Computed values

We ran r2SCAN meta-GGA on monoclinic AgMnF5 [C2/c] and found that its maximum magnetic moment on an individual atom is 2.64 Bohr magnetons, its net magnetization is 0.36 T and its abs((N_↑ − N_↓)/(N_↑ + N_↓)) at EF is 100 %.
We ran HSE06 hybrid DFT on rhombohedral MnPtF6 [R-3] and found that its maximum magnetic moment on an individual atom is 4.25 Bohr magnetons, its net magnetization is 0.00 T and its energy gain of the FM state over the most stable alternative spin configuration is -5 meV per magnetic atom.
When monoclinic Li4CoPtO6 [C2] is calculated with r²SCAN+U (remark: the magnetic order is undecided), the maximum magnetic moment on an individual atom is 1.11 Bohr magnetons, the net magnetization is 0.11 T and the energy gain of the FM state over the most stable alternative spin configuration is 0.0 meV per magnetic atom.
When monoclinic LiNiO2 [C2] is calculated with r²SCAN+U+rVV10, the maximum magnetic moment on an individual atom is 1.59 Bohr magnetons, the net magnetization is 0.00 T and the energy gain of the FM state over the most stable alternative spin configuration is -51 meV per magnetic atom.
When Cd3MnTe4 [Pmn21] is calculated with r²SCAN+rVV10, the maximum magnetic moment on an individual atom is 4.38 Bohr magnetons, the net magnetization is 0.00 T and the energy gain of the FM state over the most stable alternative spin configuration is -6 meV per magnetic atom.
When rhombohedral Cs4Mn3Br12 [R-3m] is calculated with r²SCAN+U (remark: the magnetic order is undecided), the maximum magnetic moment on an individual atom is 4.52 Bohr magnetons, the net magnetization is 0.24 T, the abs((N_↑ − N_↓)/(N_↑ + N_↓)) at EF is 100 % and the energy gain of the FM state over the most stable alternative spin configuration is 1 meV per magnetic atom.
We ran r2SCAN meta-GGA on orthorhombic EuRe2B6 [Immm] and found that its maximum magnetic moment on an individual atom is 6.56 Bohr magnetons, its net magnetization is 0.81 T, its abs((N_↑ − N_↓)/(N_↑ + N_↓)) at EF is 33 % and its energy gain of the FM state over the most stable alternative spin configuration is 5 meV per magnetic atom.
We ran HSE06 hybrid DFT on monoclinic Sm2MnTiO6 [P21/c] (remark: 4f moments left out) and found that its maximum magnetic moment on an individual atom is 4.19 Bohr magnetons and its net magnetization is 0.00 T.
When hexagonal SrLaNi10 [P6/mmm] is calculated with r2SCAN meta-GGA, the maximum magnetic moment on an individual atom is 0.56 Bohr magnetons, the net magnetization is 0.30 T, the abs((N_↑ − N_↓)/(N_↑ + N_↓)) at EF is 62 % and the energy gain of the FM state over the most stable alternative spin configuration is 13 meV per magnetic atom.
We ran r²SCAN+U on Ba2CrOsO6 [Fm-3m] and found that its maximum magnetic moment on an individual atom is 2.34 Bohr magnetons, its net magnetization is 0.00 T and its energy gain of the FM state over the most stable alternative spin configuration is -246 meV per magnetic atom.
We ran r²SCAN+U+rVV10 on monoclinic Mn2O3(OH) [P21] and found that its maximum magnetic moment on an individual atom is 3.18 Bohr magnetons, its net magnetization is 1.34 T, its abs((N_↑ − N_↓)/(N_↑ + N_↓)) at EF is 100 % and its energy gain of the FM state over the most stable alternative spin configuration is 43 meV per magnetic atom.
We ran r2SCAN meta-GGA on orthorhombic Gd2Al [Pnma] and found that its maximum magnetic moment on an individual atom is 7.47 Bohr magnetons, its net magnetization is 2.19 T, its abs((N_↑ − N_↓)/(N_↑ + N_↓)) at EF is 32 % and its energy gain of the FM state over the most stable alternative spin configuration is 12 meV per magnetic atom.